{"formula": "LuTiTaO6", "sg": "P-31c", "xc": "SevenNet-0 (machine-learned potential)", "Voigt–Reuss–Hill shear modulus [GPa]": 71.41, "Hill Young's modulus E_H [GPa]": 186.1, "stiffness matrix element C11 [GPa]": 290.2, "stiffness matrix element C12 [GPa]": 137.5, "stiffness matrix element C13 [GPa]": 108.0, "stiffness matrix element C33 [GPa]": 181.7}
{"formula": "RhTeBr", "sg": "P3m1", "xc": "r²SCAN+rVV10", "Voigt–Reuss–Hill shear modulus [GPa]": 16.45, "Hill Young's modulus E_H [GPa]": 42.40, "stiffness matrix element C11 [GPa]": 101.3, "stiffness matrix element C12 [GPa]": 35.28, "stiffness matrix element C13 [GPa]": 17.12}
{"formula": "CoInRu4", "sg": "Pm", "xc": "MACE-MPA-0 (machine-learned potential)", "Voigt–Reuss–Hill shear modulus [GPa]": 97.40, "Hill Young's modulus E_H [GPa]": 254.4, "Hill-averaged Poisson ratio": 0.306, "polycrystalline P-wave velocity [km/s]": 5.609, "polycrystalline transverse sound velocity [km/s]": 2.967, "elastic-constant Debye temperature T_D [K]": 405.3}
{"formula": "LiO2Cl", "sg": "Cmcm", "xc": "vdW-DF2", "Voigt–Reuss–Hill shear modulus [GPa]": 13.99, "Hill Young's modulus E_H [GPa]": 36.04, "Hill-averaged Poisson ratio": 0.288, "polycrystalline P-wave velocity [km/s]": 4.740, "polycrystalline transverse sound velocity [km/s]": 2.586}
{"formula": "SrMnSb", "sg": "P4/nmm", "case": "at 4.5 GPa", "xc": "SevenNet-l3i5 (machine-learned potential)", "Voigt–Reuss–Hill shear modulus [GPa]": 18.61, "Hill Young's modulus E_H [GPa]": 49.05, "stiffness matrix element C11 [GPa]": 73.78, "stiffness matrix element C12 [GPa]": 21.49, "stiffness matrix element C13 [GPa]": 34.43, "stiffness matrix element C33 [GPa]": 78.19}
{"formula": "Ta3AgAu", "sg": "Cm", "xc": "EAM (force field)", "remark": "doubtful: it relaxed to a cell whose proportions differ from the given one's by over 8%", "Voigt–Reuss–Hill shear modulus [GPa]": 45.11, "Hill Young's modulus E_H [GPa]": 122.9, "frequency of the highest optical mode at Γ in the computed cell [1/cm]": 157.1, "relative energy E_rel (reference: I4mm ordering) [meV/atom]": -1.218, "Hill-averaged Poisson ratio": 0.362, "polycrystalline P-wave velocity [km/s]": 3.675}
{"formula": "ScHfPd4Si2", "sg": "Amm2", "xc": "SevenNet-0 (machine-learned potential)", "Voigt–Reuss–Hill shear modulus [GPa]": 35.37, "Hill Young's modulus E_H [GPa]": 98.62, "Hill-averaged Poisson ratio": 0.394, "polycrystalline P-wave velocity [km/s]": 4.724, "polycrystalline transverse sound velocity [km/s]": 1.976, "elastic-constant Debye temperature T_D [K]": 263.2}
{"formula": "ZnB4O7 (zinc tetraborate)", "sg": "Cmcm", "xc": "DFT (PBEsol)", "Voigt–Reuss–Hill shear modulus [GPa]": 131.0, "Hill Young's modulus E_H [GPa]": 330.3, "Hill-averaged Poisson ratio": 0.261, "polycrystalline P-wave velocity [km/s]": 10.01, "polycrystalline transverse sound velocity [km/s]": 5.699}
{"formula": "MnFe11Co4Pd2Ni2", "sg": "I4mm", "xc": "PET-OMat-S (machine-learned potential)", "Voigt–Reuss–Hill shear modulus [GPa]": 63.26, "Hill Young's modulus E_H [GPa]": 167.5, "stiffness matrix element C11 [GPa]": 248.8, "stiffness matrix element C12 [GPa]": 74.95, "stiffness matrix element C13 [GPa]": 145.1, "stiffness matrix element C33 [GPa]": 200.3}
{"formula": "HgGa2Te2Se2", "sg": "P1", "xc": "SevenNet-l3i5 (machine-learned potential)", "Voigt–Reuss–Hill shear modulus [GPa]": 13.89, "Hill Young's modulus E_H [GPa]": 35.52, "Hill-averaged Poisson ratio": 0.279, "polycrystalline P-wave velocity [km/s]": 2.787, "polycrystalline transverse sound velocity [km/s]": 1.544, "elastic-constant Debye temperature T_D [K]": 163.6}
{"formula": "KNaAl2Ge2", "sg": "P4mm", "xc": "PET-OMAD-S (machine-learned potential)", "Voigt–Reuss–Hill shear modulus [GPa]": 15.82, "Hill Young's modulus E_H [GPa]": 38.81, "stiffness matrix element C11 [GPa]": 66.89, "stiffness matrix element C12 [GPa]": 20.33, "stiffness matrix element C13 [GPa]": 13.30, "stiffness matrix element C33 [GPa]": 21.35}
{"formula": "Al3VO7", "sg": "R3m", "xc": "PET-MAD-S 1.6 (machine-learned potential)", "Voigt–Reuss–Hill shear modulus [GPa]": 69.41, "Hill Young's modulus E_H [GPa]": 182.2, "stiffness matrix element C11 [GPa]": 247.9, "stiffness matrix element C12 [GPa]": 114.7, "stiffness matrix element C13 [GPa]": 116.9, "stiffness matrix element C33 [GPa]": 262.1}
{"formula": "Co7Cu", "sg": "Fm-3m", "case": "cell parameters taken from Pd7Cu", "xc": "SevenNet-0 (machine-learned potential)", "Voigt–Reuss–Hill shear modulus [GPa]": 26.93, "Hill Young's modulus E_H [GPa]": 63.60, "stiffness matrix element C11 [GPa]": 57.32, "stiffness matrix element C12 [GPa]": 21.18, "stiffness matrix element C44 [GPa]": 35.19, "Hill-averaged Poisson ratio": 0.181}
{"formula": "Nb4RuAlC2", "sg": "P-6m2", "xc": "PET-OMat-S (machine-learned potential)", "Voigt–Reuss–Hill shear modulus [GPa]": 95.27, "Hill Young's modulus E_H [GPa]": 245.8, "stiffness matrix element C11 [GPa]": 337.7, "stiffness matrix element C12 [GPa]": 114.5, "stiffness matrix element C13 [GPa]": 132.8, "stiffness matrix element C33 [GPa]": 320.5}
{"formula": "Sc2TiPd", "sg": "P4/mmm", "xc": "MACE-MPA-0 (machine-learned potential)", "Voigt–Reuss–Hill shear modulus [GPa]": 21.19, "Hill Young's modulus E_H [GPa]": 58.41, "stiffness matrix element C11 [GPa]": 110.8, "stiffness matrix element C12 [GPa]": 58.97, "stiffness matrix element C13 [GPa]": 74.99, "stiffness matrix element C33 [GPa]": 83.03}
{"formula": "YPd", "sg": "Pnma", "xc": "PET-OMat-S (machine-learned potential)", "Voigt–Reuss–Hill shear modulus [GPa]": 26.77, "Hill Young's modulus E_H [GPa]": 72.40, "Hill-averaged Poisson ratio": 0.352, "polycrystalline P-wave velocity [km/s]": 4.040, "polycrystalline transverse sound velocity [km/s]": 1.929, "elastic-constant Debye temperature T_D [K]": 228.6}
{"formula": "PtAgIr6", "sg": "P4/mmm", "xc": "SevenNet-0 (machine-learned potential)", "Voigt–Reuss–Hill shear modulus [GPa]": 69.91, "Hill Young's modulus E_H [GPa]": 195.2, "stiffness matrix element C11 [GPa]": 371.2, "stiffness matrix element C12 [GPa]": 288.1, "stiffness matrix element C13 [GPa]": 283.8, "stiffness matrix element C33 [GPa]": 363.4}
{"formula": "Pt7Pd", "sg": "Fm-3m", "xc": "EAM (force field)", "Voigt–Reuss–Hill shear modulus [GPa]": 63.39, "Hill Young's modulus E_H [GPa]": 177.0, "stiffness matrix element C11 [GPa]": 345.1, "stiffness matrix element C12 [GPa]": 254.5, "stiffness matrix element C44 [GPa]": 79.38, "Hill-averaged Poisson ratio": 0.396}
{"formula": "RbKBa2P2", "sg": "P-4m2", "xc": "DFT (PBEsol)", "Voigt–Reuss–Hill shear modulus [GPa]": 10.99, "Hill Young's modulus E_H [GPa]": 28.81, "stiffness matrix element C11 [GPa]": 39.51, "stiffness matrix element C12 [GPa]": 22.74, "stiffness matrix element C13 [GPa]": 14.00}
{"formula": "Mn3Fe2Ni", "sg": "P3m1", "xc": "PET-OMat-S (machine-learned potential)", "Voigt–Reuss–Hill shear modulus [GPa]": 82.35, "Hill Young's modulus E_H [GPa]": 191.7, "stiffness matrix element C11 [GPa]": 244.2, "stiffness matrix element C12 [GPa]": 52.52, "stiffness matrix element C13 [GPa]": -4.43, "stiffness matrix element C33 [GPa]": 279.8}
{"formula": "Pt3Cu5", "sg": "I-4m2", "xc": "EAM (force field)", "Voigt–Reuss–Hill shear modulus [GPa]": 46.48, "Hill Young's modulus E_H [GPa]": 127.5, "stiffness matrix element C11 [GPa]": 196.3, "stiffness matrix element C12 [GPa]": 145.7, "stiffness matrix element C13 [GPa]": 152.2, "stiffness matrix element C33 [GPa]": 193.4}
{"formula": "BaMg2AgSi", "sg": "I4mm", "xc": "PET-OMAD-S (machine-learned potential)", "Voigt–Reuss–Hill shear modulus [GPa]": 24.27, "Hill Young's modulus E_H [GPa]": 61.36, "stiffness matrix element C11 [GPa]": 77.33, "stiffness matrix element C12 [GPa]": 21.85, "stiffness matrix element C13 [GPa]": 30.97, "stiffness matrix element C33 [GPa]": 67.95}
{"formula": "Fe4Pt4Ni", "sg": "I4/mmm", "xc": "EAM (force field)", "Voigt–Reuss–Hill shear modulus [GPa]": 50.66, "Hill Young's modulus E_H [GPa]": 140.3, "stiffness matrix element C11 [GPa]": 295.8, "stiffness matrix element C12 [GPa]": 124.7, "stiffness matrix element C13 [GPa]": 184.2, "stiffness matrix element C33 [GPa]": 242.2}
{"formula": "Ba2PBr", "sg": "R-3m", "xc": "PBEsol+D3(BJ)", "Voigt–Reuss–Hill shear modulus [GPa]": 20.18, "Hill Young's modulus E_H [GPa]": 51.56, "stiffness matrix element C11 [GPa]": 68.58, "stiffness matrix element C12 [GPa]": 21.95, "stiffness matrix element C13 [GPa]": 29.58}
{"formula": "Mn7InN2", "sg": "P4/mmm", "xc": "MACE-MPA-0 (machine-learned potential)", "Voigt–Reuss–Hill shear modulus [GPa]": 78.74, "Hill Young's modulus E_H [GPa]": 197.5, "stiffness matrix element C11 [GPa]": 230.4, "stiffness matrix element C12 [GPa]": 80.14, "stiffness matrix element C13 [GPa]": 85.11, "stiffness matrix element C33 [GPa]": 242.8}
{"formula": "Ti2NbMo3", "sg": "R-3m", "xc": "PET-MAD-S 1.6 (machine-learned potential)", "Voigt–Reuss–Hill shear modulus [GPa]": 75.88, "Hill Young's modulus E_H [GPa]": 199.8, "stiffness matrix element C11 [GPa]": 299.7, "stiffness matrix element C12 [GPa]": 144.8, "stiffness matrix element C13 [GPa]": 113.9, "stiffness matrix element C33 [GPa]": 290.5}
{"formula": "CaCuFeP2", "sg": "I-4m2", "xc": "MACE-MPA-0 (machine-learned potential)", "remark": "not the ground state", "Voigt–Reuss–Hill shear modulus [GPa]": 56.68, "Hill Young's modulus E_H [GPa]": 136.3, "stiffness matrix element C11 [GPa]": 189.8, "stiffness matrix element C12 [GPa]": 35.69, "stiffness matrix element C13 [GPa]": 47.78, "stiffness matrix element C33 [GPa]": 86.18}
{"formula": "CuAlS2 (copper aluminum sulfide)", "sg": "P42/m", "xc": "hybrid DFT (HSE06)", "remark": "doubtful: the cell may not be fully relaxed", "Voigt–Reuss–Hill shear modulus [GPa]": 6.22, "Hill Young's modulus E_H [GPa]": 9.86, "stiffness matrix element C11 [GPa]": 14.59, "stiffness matrix element C12 [GPa]": -2.82, "stiffness matrix element C13 [GPa]": -9.94, "stiffness matrix element C33 [GPa]": 39.51}
{"formula": "FeMoO4", "sg": "Cmcm", "xc": "PET-OMat-S (machine-learned potential)", "Voigt–Reuss–Hill shear modulus [GPa]": 28.57, "Hill Young's modulus E_H [GPa]": 72.45, "Hill-averaged Poisson ratio": 0.268, "polycrystalline P-wave velocity [km/s]": 4.655, "polycrystalline transverse sound velocity [km/s]": 2.622, "elastic-constant Debye temperature T_D [K]": 357.2}
{"formula": "Zr3NbSi2", "sg": "Cmcm", "xc": "PET-OMAD-S (machine-learned potential)", "Voigt–Reuss–Hill shear modulus [GPa]": 74.89, "Hill Young's modulus E_H [GPa]": 186.7, "Hill-averaged Poisson ratio": 0.246, "polycrystalline P-wave velocity [km/s]": 5.857, "polycrystalline transverse sound velocity [km/s]": 3.397, "elastic-constant Debye temperature T_D [K]": 428.1}
{"formula": "Sr2CdO3", "sg": "I4/mmm", "xc": "vdW-DF-C09", "Voigt–Reuss–Hill shear modulus [GPa]": 61.49, "Hill Young's modulus E_H [GPa]": 155.1, "stiffness matrix element C11 [GPa]": 180.5, "stiffness matrix element C12 [GPa]": 80.89, "stiffness matrix element C13 [GPa]": 57.15}
{"formula": "CaSnAs2O8", "sg": "C2/m", "xc": "SevenNet-l3i5+D3(BJ) (machine-learned potential)", "Voigt–Reuss–Hill shear modulus [GPa]": 36.98, "Hill Young's modulus E_H [GPa]": 91.21, "Hill-averaged Poisson ratio": 0.233, "polycrystalline P-wave velocity [km/s]": 4.906, "polycrystalline transverse sound velocity [km/s]": 2.894, "elastic-constant Debye temperature T_D [K]": 399.2}